Zn at the Σ3 (112)[1-10] symmetric tilt grain boundary (coherent twin) in bcc W, substituting for W, 8.13 solute atoms per nm² | LAK + Landauer transport (remark: the same calculation in r2SCAN missed its lab check on pure metals' clean boundaries; may not be converged) | solute-induced increase in specific grain boundary resistance: 0.86 fΩ m² | resistance-area product: 1.96 fΩ m² | 1 − T̄ (T̄ = mean electron transmission probability): 59.0 % | area-normalized Landauer conductance: 0.3003 ×10¹⁵ S/m²
Si–Si bond rupture on H₂O attack in aqueous medium (silicon represented by the cluster SiH(SiH₃)₂–SiH₃), 1 extra explicit H2O, pure water with no added etchant, direct, adduct-free | DLPNO-CCSD(T)/CBS//B3LYP-D4 plus ωB97M-V/SMD solvation (remark: this method missed its lab check; a structure keeps a stray imaginary mode) | Gibbs free energy barrier at 25 °C (largest rise from the reactants or any preceding minimum): 177.9 kJ mol⁻¹ | lg(k/s⁻¹) per bond from Eyring theory in pure H2O at 25 °C: -18.4
(Ba, Ta) co-doped monoclinic HfO₂ (P21/c) with 3.12% Ba and 6.25% Ta on the cation sites, zero pressure, one Hf₂₉Ta₂BaO₆₄ SQS | LDA (remark: not checked against measurements) | average high-frequency dielectric constant ε∞: 5.08
SiCl₄* → SiCl₃* + Cl* on a NiSi(111) slab (Ni/Si-terminated) with a preadsorbed Cp coverage of 1.9 nm⁻², supercell area of 1.54 nm² | optB88-vdW//rev-vdW-DF2 (remark: the same calculation in rev-vdW-DF2 missed its lab check on clean surfaces' barriers; the saddle is mainly another motion than the bond's breaking; the clean surface's cell may differ in width) | ΔΔE_TS (covered − clean, each vs. gas phase): -0.25 eV
the reaction CH3CH(CH3)OH* → CH3C(CH3)OH* + H* on Rh(111) precovered with 1.3 hfac per nm², 1.57 nm² cell, hfac: hexafluoroacetylacetonate | rev-vdW-DF2 (remark: this method missed its lab check on clean surfaces' barriers; the clean surface's cell may differ in width) | ΔΔE_TS (covered − clean, each vs. gas phase): -0.30 eV
CoSi₂ (No. 225), vacancy-assisted In migration, Si sublattice, paired with V_Si, rich limits at the elemental references or the onset of spontaneous vacancy formation, other compounds not considered | optB86b-vdW on r²SCAN geometries (remark: the same calculation in r2SCAN missed its lab check; may not be converged with the cell's size; diffusion in real samples may be far faster) | activation energy for diffusion including vacancy formation in the cobalt-rich limit: 2.53 eV | activation energy for diffusion including vacancy formation in the silicon-rich limit: 3.20 eV
tetragonal BaTiO3 (P4mm), Sr on Ba's site | r²SCAN (remark: the perfect host is probably unstable at 0 K) | Bader charge on Sr for defect charge state q = 0: 1.64 e
Sb_5 cluster on Ru(0001) with a 1/4 ML (2×2) O overlayer in hcp hollow sites, lowest total energy among the structures sampled, no cluster-surface reaction | RPBE (remark: the same calculation in r2SCAN+rVV10 missed its lab check; rests on an intact structure that is metastable against reacting with the surface) | E_3 + E_2 − EN (adsorbed clusters, N the total number of atoms): -0.94 eV